First-principles data

monoclinic HfTiGe2Si2 [C2, no. 5] was studied in r²SCAN, where its ⟨d⟩ from the Hf site to its 10 NNs equals 2.793 Å.
monoclinic strontium copper hafnium selenide (Sr2Cu2HfSe5) [C2/m, no. 12] was studied in r²SCAN, where its ⟨d⟩ from the Hf site to its 10 NNs equals 2.926 Å.